Q: What does GGA-PBEsol give for the band of the antisymmetric N-C stretch of CH3 bonded to N (mixed with the rock of CH3 bonded to N; the higher in wavenumber of 2 such; one mode per cell) at the reacting site after the step O-HfCl3* + Me2NNH2 → O-HfCl2(NHNMe2)* + HCl (earlier: HfCl4 binds at O-H and loses Cl as HCl) on α-cristobalite SiO2(101) with 4.9 single silanols per nm² (1.6 nm² cell) (remark: not checked against measurements; the product may have lower forms)?
A: The infrared intensity (per cell, field normal to the surface) is 1.2 km/mol.

Task: estimate the r²SCAN result for an O atom (neighbours Ga at 1.87 Å (which has 3 O), Ga at 1.95 Å (5 O), Ga at 1.95 Å (4 O); 1.91 Å from the defect) at an O vacancy with one H 3.0 Å away (charge 0; as H on metal; the missing O was bonded to 3 Ga; the metals nearest to the vacant site are Ga at 1.2 Å, Ga at 1.8 Å, Ga at 2.5 Å, Ga at 3.1 Å and Ga at 3.2 Å) in amorphous Ga2O3 (remark: a learned potential made the glass; this form is never the stable one in HSE06).
Answer: net s spin on the atom (in its PAW sphere) 0.004 electrons and net p spin on the atom (in its PAW sphere) 0.074 electrons

Task: estimate the r2SCAN+rVV10 + spin-orbit coupling result for S site substituted by CO in free-standing 2D 1T-HfS₂ (remark: one charge is never the lowest in HSE06 (negative U); such values missed their lab check).
Answer: transition level above valence band (+2/+1) 0.79 eV, transition level below conduction band (+2/+1) 0.78 eV and transition level relative to the vacuum level (+2/+1) -5.85 eV

Q: What does r2SCAN+rVV10 give for the reaction Si-H + HCl → Si-Cl + H2 of one molecule with one Si-H bond in hydrogenated a-SiCN containing 21 atom % H (Si₄₆N₃₂C₂₆H₂₈ supercell) (at one 1.49 Å bond picked for a low transition state, with the attacked Si bonded to 1 H and 3 C, and the leaving H to 1 Si) (remark: this method missed its lab check on reaction energies; the glass is a bond-switching model; this glass's gap and easiest reactions may be those of defects)?
A: The reaction energy (from the free gas and the empty glass, with the by-product removed to the gas, negative if favourable) is -1.02 eV.

Task: estimate the ωB97X-D3(BJ) result for the product complex of the gas-phase abstraction Ti(CH3)Cl3 + OH → Ti(CH2)Cl3 + H2O (doublet).
Answer: C-H distance (bond that the reaction breaks) 3.47 Å, C-H Mayer bond order (bond that the reaction breaks) 0.00, O-H distance (bond that the reaction forms) 0.97 Å and O-H Mayer bond order (bond that the reaction forms) 0.95

Q: What does r²SCAN give for an O atom (bonded to 1 Ga and 2 Zn; to 1 Ga and 3 Zn without the defect; 3.01 Å from the defect) at an O vacancy (charge +2; the missing O was bonded to 2 Ga and 1 Zn; nearest metals Zn at 2.3 Å, Ga at 2.9 Å, Ga at 2.9 Å, Zn at 3.0 Å and Zn at 3.2 Å) in amorphous Ga-Zn oxide (Ga:Zn = 1:5) (remark: not checked against measurements; a learned potential made the glass; includes a lasting rearrangement of the glass; without the cell's charged background, about 0.2 eV higher per unit of positive charge; with the core hole its sign may differ)?
A: The initial-state O 1s binding-energy shift (relative to its element's mean in the defect-free film) is -0.16 eV and the initial-state O 1s binding-energy shift (relative to the same atom without the defect) is -0.76 eV.

Q: What does r²SCAN give for Zr diffusion by exchange with a vacancy in Ta₂N (ditantalum nitride) (P3̄1m) (on Ta's site, paired with a vacancy of Ta) (remark: not checked against measurements; activation energies built on it missed their lab check)?
A: The migration barrier (within the (001) plane) is 3.67 eV, the upper bound on the migration barrier (in all three dimensions) is 4.38 eV and the top of the highest hop in which the guest moves (above the lowest guest-vacancy pair) is 3.12 eV.

Task: estimate the rev-vdW-DF2//r2SCAN+rVV10 result for the etch step (*N)(*O)2Si(NH2) + HF(g) + H2O(g) → (*N)(*O)SiF(NH2) + *OH + H2O(g) (HF breaking the Si-O back bond, with H2O as the proton's relay) on amorphous Si₂N₂O terminated with 1.7 NH₂, 3.4 OH and 3.4 NH groups per nm² (at the Si that starts bonded to O at 1.63, O at 1.64, N at 1.71 and N at 1.72 Å, whose 1.63 Å bond breaks, 1.18 nm² cell) (remark: r2SCAN+rVV10 missed its lab check on barriers; a better way to the gas may need less; a higher saddle may lie on the way; a lower path may exist; its edge-sharing tetrahedra may be unusually reactive; one patch of a glass that a learned potential made; one site of one small amorphous model; the surface is metastable, as it has a lower form).
Answer: overall barrier (largest rise from any state to a later one, desorption included) 1.38 eV

Q: What does r2SCAN+rVV10 give for a surface O atom (bonded to 2 Hf, and to Al of the adsorbate; 0.6 Å below the adsorbate-free surface's top heavy atom) beside the adsorbed product of the step O-H* + AlCl3 → O-AlCl2* + HCl on hydroxyl-covered monoclinic HfO₂(001) with a bridging OH density of 7.6 × 10¹⁴ cm⁻² (coverage 0.95 per nm²) (remark: the product may have lower forms)?
A: The shortest bond length O-Hf is 2.08 Å, the longest bond length O-Hf is 2.19 Å and the bond length O-Al (to the adsorbate) is 1.80 Å.

Q: What does LDA give for La-doped anatase TiO₂ with 1 La on the Ti sublattice and 1 Li at interstitial sites per 16 f.u. (lowest arrangement found, stress-free, space group P1, the ideal anatase cell's axes a ≤ b) (remark: not checked against measurements)?
A: The lattice constant a is 3.765 Å, the lattice constant b is 3.791 Å, the lattice constant c is 9.810 Å, the volume per formula unit is 35.00 Å³ and the largest deviation of a cell angle from 90° is 0.2 degrees.

Task: estimate the harmonic transition-state theory on RPBE//rev-vdW-DF2 result for the reaction Ir(MeCp)(chd)* → Ir(cyclo[C(CH2)CHCHCHCH])(chd)* + H* on Ir(211) precovered with 5.5 H per nm² (1.82 nm² cell, chd: 1,3-cyclohexadiene) (remark: an adsorbate's ring lies on the surface, and has nearly left its metal; may be too fast, as any rise to the separated fragments isn't counted).
Answer: log10 of the forward rate constant in s⁻¹ (200 °C) 6.6, log10 of the forward rate constant in s⁻¹ (300 °C) 7.7 and log10 of the forward rate constant in s⁻¹ (400 °C) 8.6

Task: estimate the rev-vdW-DF2 result for the band of the twist of GeH2 bonded to two Ge (one mode per cell) at the reacting site after the step Ge2H6(g) → Ge2H5* + H* (at the two atoms of one dimer (bare Si and bare Ge)) on clean Si(001)-2×1 (2.4 nm² cell) (remark: the product may have lower forms).
Answer: harmonic wavenumber 585 cm-1